compound  space group  case  method  remark  result
aminated monoclinic HfO2(001), with 3.8 bridging NH2 and 3.8 bridging OH per nm²  -  C atom (in C4F5; bonded to 2 F and C; C-F 1.32 Å, C-C 1.33 Å) of reacted hexafluorobutadiene (split into C4F5 (on O) and F (on Hf)), coverage 0.95 per nm²  r2SCAN on r2SCAN+rVV10 geometries  the surface is metastable, as it has a lower form; other products may be lower; less sure, as electrons probably drifted into a level that the hole pulls down  Bader atomic charge q(C) in the core-hole final state, hole charge counted 0.25 e; increase in the adsorbate's Bader electron population with the core hole (an overestimate of the charge transfer) 0.17
Ni  Fm-3m  B trapped at a vacancy, ferromagnetic, vacancies in equilibrium, under 1 bar each of B2H6 and H2, if no compound forms  PBEsol on rescaled RPBE geometries  not checked against measurements; beyond the dilute limit, so only a formal value  log10 of the equilibrium concentration of dissolved B in atoms per host atom at 100 °C 1.4; log10 of the equilibrium concentration of dissolved B in atoms per host atom at 400 °C 3.9; log10 of the equilibrium concentration of dissolved B in atoms per host atom at 800 °C 5.2
amorphous La₂Si₂O₇ network  -  reaction La-O + CH3OH → La-OCH3 + H-O of one molecule with one La-O bond, lowest found in a search over such bonds  r2SCAN on r2SCAN+rVV10 geometries  barely checked against measurements; a learned potential made the glass; probably about 0.2 eV too low, to judge by coupled cluster on molecules; the search is unsure in glasses with a metal; the molecule may have easier ways to react  transition state energy E_TS (referenced to the free gas and pristine glass) -0.11 eV
SiHCl2 adsorbed on Si-terminated C54-TiSi2(111) precovered with 3.9 (Cp) per nm²  -  1.82 nm² cell  rev-vdW-DF2  this method missed its lab check on clean surfaces; the layer has a lower arrangement that the search missed  energy of formation from HCl(g), SiH₄(g) and H₂(g) -1.43 eV
hexagonal La₂O₃(0001) surface, bare to begin with, after 5.8 O per nm² were each replaced by 2 Br  -  reaction O(surface) + Br2(g) → 2 Br(surface) + 1/2 O2(g), 1.20 nm² cell  rev-vdW-DF2//r2SCAN+rVV10  not checked against measurements; a rebuilt layer, which a real surface needn't reach  ΔE_r averaged over coverage from 0 to this value -1.15 eV
unsaturated bond on a Si atom bonded to three other Si atoms, close to the interface of SiO₂ on Si(001)  -  0.7 Å into the Si from interface 2, total charge 0, reaction: Si-H + H2O → Si-OH + H2  hybrid DFT (HSE06)  one path at one site in one model; not checked against measurements  E_rel of the initial state (ref. charge-neutral passivated site alone and free H₂O) -0.03 eV; saddle-point energy measured from the neutral passivated site and a gas-phase H₂O molecule at infinite separation 1.66 eV; ΔE of the final state (reference: passivated site alone at q = 0 and free H₂O) -0.17 eV
F/AlN(0001) at θ = 0.75 F per surface Al  -  surface Al atom (bonded to F and 3 N; 1.7 Å below the adsorbate-free surface's top heavy atom) beside intact adsorbed EtSH, coverage 1.00 per nm²  r2SCAN ΔSCF on r2SCAN+rVV10 geometries  its lab check passed, but had no case like this; the slab has an unscreened polarization field; the slab's own field lowers the top's lines by roughly 0.55 eV against the substrate's; a bond of the surface opens  Al 2p3/2 core-level shift with respect to the substrate line -0.41 eV; initial-state contribution to the substrate-referenced aluminum 2p3/2 binding-energy shift -0.81 eV
SrO-terminated tetragonal SrTiO₃ (001), originally clean, after adsorbing 2.5 HCl per square nanometre  -  1.21 nm² cell  r2SCAN+rVV10  -  shift of the vacuum level from the unmodified surface, relative to the potential deep in the slab 2.85 eV